Simulation summary

Task: estimate the r²SCAN+rVV10 result for initially bare hexagonal La₂O₃(0001) after adsorption of 0.8 HF per nm² (surface unit cell of 1.20 nm²) (remark: a rebuilt layer, which a real surface needn't reach; from a provisional projection).
Answer: baseline mean ICOHP per surviving La–O back bond, prior to modification, surface La that goes on to bond 1 added F -2.98 eV and bond-averaged ICOHP for intact back bonds from surface La with 1 added F to neighboring O, after modification -3.53 eV

Q: What does r²SCAN+rVV10 give for initially bare bixbyite In2O3(111), after adsorbing 5.1 HBr per nm² (1.78 nm² cell) (remark: a rebuilt layer, which a real surface needn't reach; from a provisional projection)?
A: The ICOHP before modification, averaged over the intact back bonds between O and lifted surface In bound to 2 added Br is -4.16 eV and the average ICOHP of the intact In–O back bonds after modification for a lifted surface In atom bonded to 2 added Br is -3.46 eV.